{"formula": "A15 Nb3Bi", "xc": "optPBE-vdW", "density of electronic states g(E) within roughly 0.4 eV on either side of the Fermi level [states/eV per atom]": 0.710}
{"formula": "Pd5Au4Ag2", "sg": "P-1", "xc": "r2SCAN+SOC", "remark": "doubtful", "density of electronic states g(E) within roughly 0.4 eV on either side of the Fermi level [states/eV per atom]": 0.513}
{"formula": "MgZrPtPd", "sg": "F-43m", "case": "(110) surface plane, 6.9 Å thick", "xc": "PET-OMAD-S (machine-learned potential)", "surface energy γ [J/m2]": 1.36}
{"formula": "In6Ga2NAs7", "sg": "P1", "xc": "PET-OMat-S (machine-learned potential)", "bulk modulus B [GPa]": 51}